Computed values

Calculations on tetragonal P42/nmc ZrO$_{2}$ with Ga substituting 12.5% of the cation sites and F substituting 6.25% of the anion sites (cell and ions relaxed to zero stress, single Zr$_{28}$Ga$_{4}$O$_{60}$F$_{4}$ SQS cell) with HSE06 (remark: not checked against measurements; the tetragonal cell is distorted, and is tetragonal only on average) yield an orientationally averaged ε$_{∞}$ of 4.46.
With HSE06, we obtain for vacancy-compensated Fe-doped HfO$_{2}$ (monoclinic, P21/c) with 12.5% Fe on cation sites and 3.12% vacancies on O sites (cell and ions relaxed to zero stress, single Hf$_{28}$Fe$_{4}$O$_{62}$ SQS cell) (remark: not checked against measurements) an orientationally averaged ε$_{∞}$ of 4.32.
With LDA, we obtain for tetragonal (P42/nmc) ZrO2 with La on 12.5% of the cation sites and compensating vacancies on 3.12% of the O sites, with the dopants filling adjacent cation planes in turn, normal to the polar phase's b axis (stress-free, Zr28La4O62 cell) (remark: not checked against measurements; the tetragonal cell is distorted, and is tetragonal only on average) an orientationally averaged ε$_{∞}$ of 5.43.
Calculations on vacancy-compensated Bi-doped HfO$_{2}$ (monoclinic, P21/c) with 12.5% Bi on cation sites and 3.12% vacancies on O sites (cell and ions relaxed to zero stress, single Hf$_{28}$Bi$_{4}$O$_{62}$ SQS cell) with PBEsol (remark: not checked against measurements) yield an orientationally averaged ε$_{∞}$ of 5.12.
Calculations on polar orthorhombic (Pca21) HfO2 with Si on 3.12% of the cation sites and Sn on 3.12% of the cation sites (stress-free, one quasi-random Hf30SiSnO64 cell) with r²SCAN+rVV10 (remark: not checked against measurements) yield an orientationally averaged ε$_{∞}$ of 4.68.
With HSE06, we obtain for Si-doped t-Hf$_{0.5}$Zr$_{0.5}$O$_{2}$ (P42/nmc, 18.8% Si on cation sites) (cell and ions relaxed to zero stress, single Hf$_{13}$Zr$_{13}$Si$_{6}$O$_{64}$ SQS cell) (remark: not checked against measurements; the tetragonal cell is distorted, and is tetragonal only on average; the cell is held, and may deform if free) an orientationally averaged ε$_{∞}$ of 4.28.
With PBEsol, we obtain for Ca-doped tetragonal (P42/nmc) ZrO$_{2}$ with Ca on 3.12% of cation sites and compensating vacancies on 1.56% of O sites (in-plane lattice fixed to the polar phase's (111) plane at -3% biaxial strain, most stable orientation of this phase, one Zr$_{31}$CaO$_{63}$ special quasirandom structure) (remark: not checked against measurements; the tetragonal cell is distorted, and is tetragonal only on average) an orientationally averaged ε$_{∞}$ of 5.30.
With PBEsol, we obtain for polar orthorhombic (Pca21) Hf$_{0.5}$Zr$_{0.5}$O$_{2}$ with Yb on 18.8% of the cation sites and compensating vacancies on 4.69% of the O sites (cell and ions relaxed to zero stress, single Hf$_{13}$Zr$_{13}$Yb$_{6}$O$_{61}$ SQS cell) (remark: not checked against measurements; the polar phase is strongly distorted) an orientationally averaged ε$_{∞}$ of 5.07.
With HSE06, we obtain for tetragonal (P42/nmc) ZrO2 with Ge on 3.12% of the cation sites and uncompensated vacancies on 3.12% of the O sites (stress-free, one quasi-random Zr31GeO62 cell) (remark: not checked against measurements) an orientationally averaged ε$_{∞}$ of 5.06.
Calculations on Si:HfO$_{2}$, tetragonal P42/nmc, 6.25% cation-site substitution, dopants ordered into adjacent cation planes in turn perpendicular to the polar-phase b axis (Hf$_{30}$Si$_{2}$O$_{64}$ periodic cell, no epitaxial constraint, relaxed lattice) with r2SCAN (remark: not checked against measurements; the tetragonal cell is distorted, and is tetragonal only on average; the atoms moved further after the cell was relaxed, which leaves some stress) yield an orientationally averaged ε$_{∞}$ of 4.63.
Calculations on Ca-doped tetragonal (P42/nmc) Hf$_{0.5}$Zr$_{0.5}$O$_{2}$ with Ca on 6.25% of cation sites and compensating vacancies on 3.12% of O sites (in-plane lattice fixed to the polar phase's (001) plane at -2% biaxial strain, most stable orientation of this phase, one Hf$_{15}$Zr$_{15}$Ca$_{2}$O$_{62}$ special quasirandom structure) with PBEsol (remark: not checked against measurements; the tetragonal cell is distorted, and is tetragonal only on average) yield an orientationally averaged ε$_{∞}$ of 5.22.
With r²SCAN+rVV10, we obtain for scandium and tungsten co-doped tetragonal-phase Hf$_{0.5}$Zr$_{0.5}$O$_{2}$ (P42/nmc), at 6.25% and 3.12% of cation sites, respectively (cell and ions relaxed to zero stress, single Zr$_{15}$Hf$_{14}$Sc$_{2}$WO$_{64}$ SQS cell) (remark: not checked against measurements) an orientationally averaged ε$_{∞}$ of 4.97.
With r2SCAN, we obtain for Ce-doped t-HfO$_{2}$ (P42/nmc, 6.25% Ce on cation sites) (in-plane lattice fixed to the polar phase's (111) plane at 0% biaxial strain, most stable orientation of this phase, one Hf$_{30}$Ce$_{2}$O$_{64}$ special quasirandom structure) (remark: not checked against measurements) an orientationally averaged ε$_{∞}$ of 4.89.
Calculations on polar orthorhombic (Pca2_1) ZrO$_{2}$, Gd on 6.25% of cation sites, Ge on 3.12% of cation sites, compensating O vacancies on 1.56% of O sites (cell and ions relaxed to zero stress, single Zr$_{29}$Gd$_{2}$GeO$_{63}$ SQS cell) with r²SCAN+rVV10 (remark: not checked against measurements) yield an orientationally averaged ε$_{∞}$ of 4.95.
Calculations on monoclinic (P21/c) ZrO$_{2}$ with Ge on 6.25% of cation sites, the dopants filling adjacent cation planes in turn, normal to the polar phase's b axis (Zr$_{30}$Ge$_{2}$O$_{64}$ periodic cell, no epitaxial constraint, relaxed lattice) with HSE06 (remark: not checked against measurements) yield an orientationally averaged ε$_{∞}$ of 4.47.
With r2SCAN, we obtain for vacancy-compensated Gd-doped ZrO$_{2}$ (monoclinic, P21/c) with 6.25% Gd on cation sites and 1.56% vacancies on O sites (cell and ions relaxed to zero stress, single Zr$_{30}$Gd$_{2}$O$_{63}$ SQS cell) (remark: not checked against measurements) an orientationally averaged ε$_{∞}$ of 4.77.